DFT results

crystal	space group	system	method	remark	result
Cs2ZnSnTe4	I-42m, tetragonal	-	DFT-PBEsol	-	hole effective mass (harmonic mean over directions) 0.461 m0; G_Hill 8.93 GPa; VRH Young's modulus 22.91 GPa; elastic constant C11 29.57 GPa; elastic constant C12 10.93 GPa
Pd2CuIn	P4/mmm, tetragonal	Li_Cu center, on 1 of 8 sublattice sites	PBEsol+DMFT	-	largest local d moment surviving at long times in the paramagnet 0.003 μ_B; max. d-shell μ_inst 0.651 μ_B
Ni3GeSi2	P21/m, monoclinic	-	OFR2	-	electronic DOS in a window of about ±0.4 eV centered on the Fermi energy 0.319 states/eV per atom
CsK2NaAu2As2	Pm, monoclinic	-	hybrid DFT (HSE06)	-	calculated bandgap energy 1.13 eV
Ti2Zn5Sn	Pbam, orthorhombic	-	r2SCAN+rVV10	-	electronic DOS in a window of about ±0.4 eV centered on the Fermi energy 0.395 states/eV per atom
BaCu3S3	Pm-3n	neutral S interstitial, 28-atom cell	vdW-DF-C09	-	electronic DOS in a window of about ±0.4 eV centered on the Fermi energy 0.378 states/eV per atom
VMoPt14	P4/mmm, tetragonal	neutral v_Pt center (site 1 of 5), supercell of 32 atoms	HISS	doubtful	net spin magnetic moment per cell 2.734 μ_B
Ti4Nb4Si5Ge3	Pm, monoclinic	neutral V_Ge center (site 2 of 3), 32-atom supercell, elemental reference states	hybrid DFT (HSE06)	doubtful: it includes the strain energy of another functional's geometry	energy of formation 2.52 eV
Ta2Pt	I4/mmm, tetragonal	-	vdW-DF-C09	-	electronic DOS in a window of about ±0.2 eV centered on the Fermi energy 0.961 states/eV per atom; Fermi-surface average of v_F 3.921 10⁵ m/s
MoPt2	Immm	(110) surface, 9.0 Å film	DFT-PBEsol	-	electron work function 5.33 eV
V3SnO8	P1, triclinic	-	DFT (r2SCAN)	-	max. atomic spin moment m_s 1.113 μ_B
InYAl2N4	P3m1, trigonal	neutral In_i center, biaxially strained by +3% in the (0001) plane (ordered-cell indices), supercell of 32 atoms	DFT (r2SCAN)	doubtful: the moment doesn't fit the electron count, so bands are partly filled on this k-mesh	calculated largest energy gap near the Fermi level 0.303 eV; calculated HOMO-LUMO energy gap ΔE_HL 0.000 eV
Ni4CuSn	C2/m, monoclinic	-	BEEF-vdW	-	electronic DOS in a window of about ±0.2 eV centered on the Fermi energy 0.802 states/eV per atom
AgNCO	Cmcm, orthorhombic	Si_O center, with 8.33% silicon	MN15	-	calculated HOMO-LUMO energy gap ΔE_HL 2.632 eV; net spin magnetic moment per cell 2 μ_B; max. atomic spin moment m_s 0.418 μ_B
TiSi2C3	Imm2, orthorhombic	(100) surface plane, 9.4 Å slab	mTASK	-	valence band maximum below the vacuum level 4.45 eV
Ti3Mo	Fm-3m	-	DFT-PBEsol	-	net magnetic moment μ 0.48 μB per atom